Calculated properties

DFT-r2SCAN gives an In atom (neighbours O at 2.08, 2.11, 2.11, 2.14, 2.26 and 2.27 Å; nearest metal Ga at 3.08 Å; 5.13 Å from the defect) at an O vacancy holding one H (charge 0; as H on metal; the missing O was bonded to 1 In, 1 Ga and 1 Zn; nearest metals Zn at 1.8 Å, Ga at 1.8 Å, In at 2.5 Å, Ga at 3.1 Å and Zn at 3.2 Å) in amorphous In-Ga-Zn oxide (In:Ga:Zn = 1:3:2) (remark: not checked against measurements; a learned potential made the glass; this method's Ga and In couplings were 30 to 70% too small in two measured radicals; the isotropic part lacks core polarization; this form is never the stable one in HSE06) an isotropic ¹¹⁵In hyperfine coupling of 77.5 MHz, a principal ¹¹⁵In hyperfine value (smallest in size) of 74.3 MHz, a principal ¹¹⁵In hyperfine value (middle in size) of 74.7 MHz and a principal ¹¹⁵In hyperfine value (largest in size) of 83.4 MHz.

DFT-HSE06 predicts that Ge on Al's site next to a vacancy of Al in alpha-Al2O3 (R-3c) (charge +1, spin 3/2, about C3 symmetry, nucleus: Al with 6 O at 1.79 to 2.04 Å, 1.94 Å from the atom with the most spin, mean of 3 alike) (remark: a state with opposed spins is lower; the ground state is unsure) has a net spin on the atom (in its Voronoi cell) of -0.006 electrons, a net s spin on the atom (in its PAW sphere) of -0.002 electrons, a net p spin on the atom (in its PAW sphere) of -0.003 electrons and a net d spin on the atom (in its PAW sphere) of -0.001 electrons.

ωB97M-V/SMD//B3LYP-D4 with no outer waters gives aqueous-phase [Y(C<sub>2</sub>H<sub>3</sub>O<sub>2</sub>)(H<sub>2</sub>O)<sub>6</sub>]2+ (dodecahedral, singlet, ligand bound by 2 carboxyl O; ligand, in any protonation state: acetate) a lowest Wiberg bond order from Y to the ligand's carboxyl O of 0.31, a highest Wiberg bond order from Y to the ligand's carboxyl O of 0.34, a lowest Wiberg bond order from Y to water of 0.30 and a highest Wiberg bond order from Y to water of 0.33.

rev-vdW-DF2 predicts that the reaction Zn(C2H5)(dmap)* → Zn(dmap)* + C2H5* on Ni(111) (dmap: 1-dimethylamino-2-propoxide) (remark: this method puts whole depositions too far uphill) has a reaction energy (each species adsorbed separately) of -0.24 eV.

optB88-vdW on rev-vdW-DF2 geometries predicts that an ordered monolayer of the thiol C11H24S (R-SH → RS* + ½ H2, R = undecyl) on bare Co(0001) (4.76 molecules per nm², 1 per cell) (remark: not checked against measurements; uncertain by about 0.2 μB) has a change in the ferromagnetic slab's spin moment on coating of -0.7 μB per molecule.

HSE06 on r2SCAN geometries gives an O vacancy holding one H (charge 0; as H on metal; the missing O was bonded to 2 In and 2 Zn; nearest metals In at 1.8 Å, In at 2.2 Å, Zn at 2.3 Å, Zn at 2.5 Å and Ga at 4.0 Å) in InGaZnO<sub>4</sub> in a low-density amorphous state at 5.24 g/cm³ (remark: not checked against measurements; a learned potential made the glass; this form is never the stable one in HSE06) a standard deviation of the whole ESR pattern from In, Ga and H hyperfine splittings of 454.8 mT, a standard deviation of the whole ESR pattern from In, Ga and H hyperfine splittings (without the nucleus that adds most) of 101.3 mT and a participation ratio of the spin (as a share of a cell of about 170 atoms) of 0.041.

DD-RSH-CAM predicts that the Si interstitial (Si<sub>i</sub>) in cubic Y<sub>2</sub>O<sub>3</sub> (Ia-3) (remark: a lower state may be missing; a further charge may be stable; this method missed its lab check) has a highest stable charge of 4 e and a lowest stable charge of -2 e.

PW6B95-D3(BJ)//ωB97X-D3(BJ) predicts that the gas-phase reaction Al(CH3)3 + Si(NH2)(OSiH3)3 → Al(NHSi(OSiH3)3)(CH3)2 + CH4 (second reactant: a molecular model of an amino group on oxide; surface modeled: silicon oxynitride) (remark: not checked against measurements) has an activation enthalpy at 298 K (from separated reactants, singlet path) of -1.5 kJ/mol.

DFT-r2SCAN predicts that β-Ga2O3 (C2/m) with Ce on 2.5% of the Ga sites (9.5×10²⁰ cm⁻³) (periodic array of neutral dopants, site beside 6 O, at the undoped r2SCAN lattice, no spin-orbit coupling) (remark: not checked against measurements; dopant states pin the Fermi level, so the carrier count is an estimate) has a band velocity relative to the undoped band's (corrected for the array's band folding, conduction band, at the level that 0.5 electrons per dopant would reach) of 0.98, a spectral weight kept by the unfolded band (conduction band, at the level that 0.5 electrons per dopant would reach) of 90 %, a share of the band on Ce (conduction band, at the level that 0.5 electrons per dopant would reach) of 3.2 % and a share of the band on the replaced atom before doping (conduction band, at the level that 0.5 electrons per dopant would reach) of 1.3 %.

HSE06 on r2SCAN geometries predicts that an O atom (bonded to 3 In and 1 Zn; 3.39 Å from the defect) at interstitial H (charge -1; as a hydroxyl; nearest metals In at 2.7 Å, In at 2.8 Å, In at 2.9 Å, Ga at 2.9 Å and Ga at 2.9 Å) in In-Ga-Zn oxide (amorphous, 2:1:1 metal atomic ratio) (remark: such values missed their lab check; a learned potential made the glass; metals trap two of the electrons, and in HSE06 such forms are almost never as stable as charge +1; includes a lasting rearrangement of the glass) has a quadrupole coupling C_Q of ¹⁷O of 3.06 MHz.

DD-RSH-CAM gives F at the Ge position (FGe) in ordered Ge<sub>0.25</sub>Si<sub>0.75</sub> (P-4m2) (an ordered alloy) (remark: unreliable, as a larger cell changes the relaxation energy greatly; this method missed its lab check on levels) a mean phonon energy (electron capture at charge +1) of 30 meV.

r2SCAN+rVV10//rev-vdW-DF2 gives the bond-breaking step that turns adsorbed Al(CH<sub>3</sub>)<sub>2</sub>ClF into adsorbed Al(CH<sub>3</sub>)<sub>2</sub>F plus chlorine adatom on Al/Ir-terminated IrAl(110) (remark: the same calculation in rev-vdW-DF2 missed its lab check; only an estimate, as no saddle converged) an activation barrier from the adsorbed reactant of 0.46 eV.

transition-state theory on ωB97M-V//PBE0-D3(BJ) gives the gas-phase reaction Si(OtBu)4 + H2O → Si(OH)(OtBu)3 + tBuOH (remark: not checked against measurements; the barrier from the reactants' complex may be much higher) a log10 of the rate per molecule in s⁻¹ under 100 Pa of the co-reactant (200 °C) of -12.1, a log10 of the rate per molecule in s⁻¹ under 100 Pa of the co-reactant (300 °C) of -9.6 and a log10 of the rate per molecule in s⁻¹ under 100 Pa of the co-reactant (400 °C) of -7.8.

r2SCAN + T-matrix and Boltzmann transport predicts that substitutional Pd (PdC) in C (Fd-3m) (charge -1, 3 unpaired electrons, no free-carrier scattering, 1e20 defects/cm³) (remark: this method missed its lab check on dopants that give free carriers; leaves out scattering by the defect's spin or reorientation) has a lattice thermal conductivity at 300 K (free paths limited by boundaries to 20 nm) of 62.3 W/(m K), a lattice thermal conductivity at 300 K (free paths limited by boundaries to 100 nm) of 169 W/(m K) and a lattice thermal conductivity at 300 K (free paths limited by boundaries to 1000 nm) of 320 W/(m K).

B3LYP-D4/C-PCM gives the first intermediate in the aqueous cleavage of the Si-N bond of Si(NHSiH3)2F-NHSiH3 (a cluster model of silicon nitride) by HF (3 further explicit waters, etchant at 1 mol/L, associative path; at this point: adduct) a Si-N distance (bond to the leaving group) of 1.761 Å.

binary-encounter-Bethe (BEB) theory on Hartree-Fock orbitals with an ωB97M-V threshold gives gaseous C2HF3 (name: trifluoroethylene) (remark: not checked against measurements) a total electron-impact ionization cross section at 12 eV of 0.154 Å², a total electron-impact ionization cross section at 15 eV of 0.429 Å², a total electron-impact ionization cross section at 20 eV of 0.936 Å², a total electron-impact ionization cross section at 30 eV of 2.68 Å², a total electron-impact ionization cross section at 50 eV of 4.83 Å² and a total electron-impact ionization cross section at 70 eV of 5.76 Å².